Simulation summary

[BEEF-vdW on rescaled rev-vdW-DF2 geometries] substitutional I atom in the top layer of Ti(0001), iodine relaxes away from the ideal site (remark: the same calculation in rev-vdW-DF2 missed its lab check on pure metals; magnetic, but relaxed without spin; metastable, as a structure with a displaced host atom lies lower): incorporation energy of I in place of Ti (I supplied by gaseous HI minus ½ H2, displaced atom going to crystalline Ti) = -2.14 eV
[r2SCAN+rVV10 on rescaled rev-vdW-DF2 geometries] S in place of one Cu atom 1.8 Å below the Cu(100) surface (remark: the same calculation in rev-vdW-DF2 missed its lab check on pure metals; metastable, as the impurity lies over 1 eV lower away from the site): reaction energy for substituting S for Cu, consuming H2S(g) and releasing H2(g) and Cu(s) = 0.78 eV, impurity segregation energy, E(this site) − E(same site type 5.4 Å deep) = 0.12 eV
[BEEF-vdW on rescaled rev-vdW-DF2 geometries] Ni/Si-terminated NiSi(010) with one Si atom in the outermost plane replaced by Al, lattice constants ordered b < a < c (remark: the same calculation in rev-vdW-DF2 missed its lab check on pure metals): substitution energy of Al for Si relative to bulk Al and bulk Si = -0.23 eV, impurity segregation energy, E(this site) − E(same site type 5.0 Å deep) = -0.18 eV
[RPBE on rescaled rev-vdW-DF2 geometries] As in place of one Ti atom 0.6 Å below the Si/Ti-terminated C54-TiSi2(131) surface, axes a < b < c, As relaxes off the site (remark: the same calculation in rev-vdW-DF2 missed its lab check on pure metals; metastable, as the impurity lies lower away from the site): reaction energy of As-for-Ti substitution by AsH3 gas, with 3/2 H2(g) and solid Ti as by-products = 1.69 eV, impurity segregation energy, E(this site) − E(same site type 4.6 Å deep) = -1.83 eV
[RPBE on rescaled rev-vdW-DF2 geometries] Cu_Co in CoSi2(110) (top surface layer, Co/Si-terminated) (remark: the same calculation in rev-vdW-DF2 missed its lab check on pure metals): reaction energy for substituting Cu for Co, consuming solid Cu and forming ferromagnetic solid Co = 0.65 eV, impurity segregation energy, E(this site) − E(same site type 3.8 Å deep) = -0.76 eV
[r2SCAN+rVV10 on rescaled rev-vdW-DF2 geometries] C in place of one Al atom in the top plane of the Al-terminated RuAl(100) surface, C relaxes off the site (remark: the same calculation in rev-vdW-DF2 missed its lab check on pure metals): substitution energy of C for Al (C referenced to gas-phase CH4 minus 2 H2, Al to solid Al) = 3.08 eV, impurity segregation energy, E(this site) − E(same site type 5.8 Å deep) = -2.18 eV
[BEEF-vdW on rescaled rev-vdW-DF2 geometries] Br in place of one Si atom 5.4 Å below the Sc-terminated ScSi(010) surface, axes c < a < b (remark: the same calculation in rev-vdW-DF2 missed its lab check on pure metals): incorporation energy of Br in place of Si (Br supplied by gaseous HBr minus ½ H2, displaced atom going to crystalline Si) = 1.66 eV
[RPBE on rescaled rev-vdW-DF2 geometries] Sb-doped Rh(111) (one substitutional dopant, site 2.2 Å below the surface) (remark: the same calculation in rev-vdW-DF2 missed its lab check on pure metals): reaction energy of Sb-for-Rh substitution by SbH3 gas, with 3/2 H2(g) and solid Rh as by-products = -1.51 eV, impurity segregation energy, E(this site) − E(same site type 4.3 Å deep) = -0.22 eV
[rev-vdW-DF2] Sb replacing one Rh atom at a depth of 3.3 Å in Si-terminated RhSi(011) (MnP structure), lattice constants ordered b < a < c (remark: this method missed its lab check on pure metals; a whole plane shifted sideways, so it may depend on the slab's size; metastable, as a structure with a displaced host atom lies lower): reaction energy of Sb-for-Rh substitution by SbH3 gas, with 3/2 H2(g) and solid Rh as by-products = 1.93 eV
[BEEF-vdW on rescaled rev-vdW-DF2 geometries] S_Ir in IrAl(110) (Al/Ir-terminated, site depth 0.3 Å), sulfur relaxes away from the ideal site (remark: the same calculation in rev-vdW-DF2 missed its lab check on pure metals; metastable, as the impurity lies lower away from the site): reaction energy for substituting S for Ir, consuming H2S(g) and releasing H2(g) and Ir(s) = 0.21 eV, impurity segregation energy, E(this site) − E(same site type 4.4 Å deep) = -3.68 eV
[rev-vdW-DF2] Ga in place of one Si atom 2.7 Å below the Si-terminated hexagonal MoSi2(10-11) surface (remark: this method missed its lab check on pure metals): reaction energy of Ga-for-Si substitution by GaH3 gas, with 3/2 H2(g) and solid Si as by-products = -1.00 eV, impurity segregation energy, E(this site) − E(same site type 4.5 Å deep) = 0.00 eV
[RPBE on rescaled rev-vdW-DF2 geometries] substitutional Ag at the Ti site 4.0 Å below the Al-terminated Al3Ti(110) surface (remark: the same calculation in rev-vdW-DF2 missed its lab check on pure metals): substitution energy of Ag for Ti relative to bulk Ag and bulk Ti = 1.46 eV
[r2SCAN+rVV10 on rescaled rev-vdW-DF2 geometries] substitutional Ni at the Mo site 0.6 Å below the Si-terminated Mo3Si(110) surface (remark: the same calculation in rev-vdW-DF2 missed its lab check on pure metals): energy of substituting an atom from ferromagnetic solid nickel for molybdenum, with the removed atom going to solid molybdenum = 0.62 eV, impurity segregation energy, E(this site) − E(same site type 4.1 Å deep) = -0.68 eV
[r2SCAN+rVV10 on rescaled rev-vdW-DF2 geometries] B-doped Mo(111) (one substitutional dopant, site 5.2 Å below the surface) (remark: the same calculation in rev-vdW-DF2 missed its lab check on pure metals): reaction energy of B-for-Mo substitution by BH3 gas, with 3/2 H2(g) and solid Mo as by-products = 1.42 eV
[r2SCAN+rVV10 on rescaled rev-vdW-DF2 geometries] Al substituting for one Si atom in the outermost atomic layer of Si-terminated NbSi2(10-12) (remark: the same calculation in rev-vdW-DF2 missed its lab check on pure metals): substitution energy of Al for Si relative to bulk Al and bulk Si = 0.68 eV, impurity segregation energy, E(this site) − E(same site type 4.1 Å deep) = 0.34 eV
[rev-vdW-DF2] As-doped Ru(0001) (one substitutional dopant, site 2.1 Å below the surface) (remark: this method missed its lab check on pure metals): reaction energy of As-for-Ru substitution by AsH3 gas, with 3/2 H2(g) and solid Ru as by-products = -0.04 eV, impurity segregation energy, E(this site) − E(same site type 4.2 Å deep) = -0.08 eV
[RPBE on rescaled rev-vdW-DF2 geometries] Ge_Si in CoSi(100) (Co/Si-terminated, site depth 4.4 Å) (remark: the same calculation in rev-vdW-DF2 missed its lab check on pure metals; the clean slab may be magnetic): substitution energy of Ge for Si relative to bulk Ge and bulk Si = 1.02 eV
[r2SCAN+rVV10 on rescaled rev-vdW-DF2 geometries] In in place of one Ir atom 2.2 Å below the stepped Ir(211) surface (remark: the same calculation in rev-vdW-DF2 missed its lab check on pure metals): reaction energy of In-for-Ir substitution by InH3 gas, with 3/2 H2(g) and solid Ir as by-products = -1.91 eV, impurity segregation energy, E(this site) − E(same site type 4.6 Å deep) = -0.46 eV
[BEEF-vdW on rescaled rev-vdW-DF2 geometries] Si-terminated TaSi2(10-12) surface with one Si atom at 4.2 Å depth replaced by F (remark: the same calculation in rev-vdW-DF2 missed its lab check on pure metals): incorporation energy of F in place of Si (F supplied by gaseous HF minus ½ H2, displaced atom going to crystalline Si) = 3.18 eV
[r2SCAN+rVV10 on rescaled rev-vdW-DF2 geometries] Ag-doped W(100) (one substitutional dopant, site 3.1 Å below the surface) (remark: the same calculation in rev-vdW-DF2 missed its lab check on pure metals): substitution energy of Ag for W relative to bulk Ag and bulk W = 2.77 eV, impurity segregation energy, E(this site) − E(same site type 4.6 Å deep) = 0.01 eV
[r2SCAN+rVV10 on rescaled rev-vdW-DF2 geometries] Al-terminated Al3Ta(110) surface with one Al atom at 5.3 Å depth replaced by Mo (remark: the same calculation in rev-vdW-DF2 missed its lab check on pure metals): substitution energy of Mo for Al relative to bulk Mo and bulk Al = 1.80 eV
[rev-vdW-DF2] Si-terminated NiSi2(111) surface with one Si atom at 3.0 Å depth replaced by Sb (remark: this method missed its lab check on pure metals): reaction energy of Sb-for-Si substitution by SbH3 gas, with 3/2 H2(g) and solid Si as by-products = 0.27 eV, impurity segregation energy, E(this site) − E(same site type 4.6 Å deep) = -0.02 eV
[DFT (r2SCAN)] Sn on Ta's site in amorphous Ta4N5, mean over sites (remark: not checked against measurements; a learned potential made the glass): substitutional formation energy referenced to bulk Sn and bulk Ta = 3.30 eV
[rev-vdW-DF2] Ag substituting for one Si atom in the outermost atomic layer of Si-terminated PtSi(011), lattice constants ordered b < a < c (remark: this method missed its lab check on pure metals; run without spin, though it may be magnetic): substitution energy of Ag for Si relative to bulk Ag and bulk Si = 0.65 eV, impurity segregation energy, E(this site) − E(same site type 5.1 Å deep) = -0.54 eV
[RPBE on rescaled rev-vdW-DF2 geometries] Ti in place of one Sc atom 2.6 Å below the Al/Sc-terminated Al3Sc(111) surface (remark: the same calculation in rev-vdW-DF2 missed its lab check on pure metals): substitution energy of Ti for Sc relative to bulk Ti and bulk Sc = 0.20 eV, impurity segregation energy, E(this site) − E(same site type 4.9 Å deep) = -0.05 eV
[BEEF-vdW on rescaled rev-vdW-DF2 geometries] Cu-doped Pt(111) (one substitutional dopant, site 2.3 Å below the surface) (remark: the same calculation in rev-vdW-DF2 missed its lab check on pure metals): substitution energy of Cu for Pt relative to bulk Cu and bulk Pt = -0.56 eV, impurity segregation energy, E(this site) − E(same site type 4.6 Å deep) = -0.07 eV
[RPBE on rescaled rev-vdW-DF2 geometries] In_Al in NiAl(110) (top surface layer, Al/Ni-terminated) (remark: the same calculation in rev-vdW-DF2 missed its lab check on pure metals): reaction energy of In-for-Al substitution by InH3 gas, with 3/2 H2(g) and solid Al as by-products = -1.43 eV, impurity segregation energy, E(this site) − E(same site type 4.2 Å deep) = -1.30 eV
[RPBE on r2SCAN geometries] substitutional Re on the Ta site in amorphous TaN, averaged over the different sites (remark: not checked against measurements; a learned potential made the glass): substitutional formation energy referenced to bulk Re and bulk Ta = 2.31 eV
[rev-vdW-DF2] one Cl-for-Si substitution 0.5 Å deep in tetragonal WSi2(112) with Si termination, chlorine relaxes away from the ideal site (remark: this method missed its lab check on pure metals; a whole plane shifted sideways, so it may depend on the slab's size; metastable, as the impurity lies lower away from the site): incorporation energy of Cl in place of Si (Cl supplied by gaseous HCl minus ½ H2, displaced atom going to crystalline Si) = -0.38 eV, impurity segregation energy, E(this site) − E(same site type 4.4 Å deep) = -4.13 eV
[BEEF-vdW on rescaled rev-vdW-DF2 geometries] Ni in place of one Si atom 3.1 Å below the Ni-terminated δ-Ni2Si(100) surface, lattice constants ordered b < a < c (remark: the same calculation in rev-vdW-DF2 missed its lab check on pure metals; the clean slab may be magnetic): energy of substituting an atom from ferromagnetic solid nickel for silicon, with the removed atom going to solid silicon = 1.97 eV
[RPBE on rescaled rev-vdW-DF2 geometries] Cu_Si in CsCl-type RuSi(110) (Ru/Si termination, site depth 4.2 Å) (remark: the same calculation in rev-vdW-DF2 missed its lab check on pure metals): substitution energy of Cu for Si relative to bulk Cu and bulk Si = 1.39 eV
[BEEF-vdW on rescaled rev-vdW-DF2 geometries] Al_Ti in Ti5Si3(0001) (Si/Ti-terminated, site depth 1.1 Å) (remark: the same calculation in rev-vdW-DF2 missed its lab check on pure metals): substitution energy of Al for Ti relative to bulk Al and bulk Ti = 1.06 eV